Calculated properties

According to PBEsol, LiRuSb2O6 (R3) (on the lattice of LiRuBi2O6) has a lowest Γ-point phonon frequency excluding acoustic modes (imaginary reported as negative) of 106.9 cm-1.
At the SevenNet-l3i5+D3(BJ) (machine-learned potential) level, VF5 (P4/n, tetragonal) (under 1.5 GPa) shows a lowest Γ-point phonon frequency excluding acoustic modes (imaginary reported as negative) of 60.14 cm-1.
According to PBEsol, NiGaO3 (P63/mmc, hexagonal) (+0.5% (11-20) biaxial strain) has a lowest Γ-point phonon frequency excluding acoustic modes (imaginary reported as negative) of 87.76 cm-1.
At the PBEsol level, NiSiO3 (R-3) (-1.5% uniaxial strain along [0001]) shows a lowest Γ-point phonon frequency excluding acoustic modes (imaginary reported as negative) of 207.6 cm-1.
At the PBEsol level, SiPtO4 (I41md, tetragonal) shows a lowest Γ-point phonon frequency excluding acoustic modes (imaginary reported as negative) of 101.3 cm-1.
At the LDA level, HgTe (F-43m, cubic) (-1.5% (001) biaxial strain) shows a lowest Γ-point phonon frequency excluding acoustic modes (imaginary reported as negative) of 117.9 cm-1.
At the PBEsol level, AlSiCN (P3m1, trigonal) (+1.5% (11-20) biaxial strain) shows a lowest Γ-point phonon frequency excluding acoustic modes (imaginary reported as negative) of 239.5 cm-1, an average lattice thermal conductivity at 300 K of 240.6 W m⁻¹ K⁻¹, an in-plane (⊥ c) lattice thermal conductivity at 300 K of 270.5 W m⁻¹ K⁻¹, a κph ∥ c at 300 K of 180.9 W m⁻¹ K⁻¹ and a directionally averaged lattice thermal conductivity at 300 K without isotope scattering of 247.3 W m⁻¹ K⁻¹.
At the PBEsol level, Ti2TaZrN4 (I4/mmm, tetragonal) shows a lowest Γ-point phonon frequency excluding acoustic modes (imaginary reported as negative) of 158.6 cm-1, a basal-plane ρe-ph at 300 K of 23.06 micro-ohm cm, a ρc (phonon-limited, 300 K) of 21.88 micro-ohm cm, a λ of 1.130 and an electron mean free path at 300 K of 2.595 nm.
According to PBEsol, Li4Rh4PbSi3 (I4mm, tetragonal) has a lowest Γ-point phonon frequency excluding acoustic modes (imaginary reported as negative) of 71.42 cm-1.
At the r2SCAN level, Mg4RhCu (I422, tetragonal) shows a lowest Γ-point phonon frequency excluding acoustic modes (imaginary reported as negative) of 99.04 cm-1.
According to MACE-MPA-0+D3(BJ) (machine-learned potential), Ca3BeN2O (P4/mmm) has a lowest Γ-point phonon frequency excluding acoustic modes (imaginary reported as negative) of 126.4 cm-1.
According to BEEF-vdW, NbPt2 (Immm, orthorhombic) has a lowest Γ-point phonon frequency excluding acoustic modes (imaginary reported as negative) of 100.5 cm-1.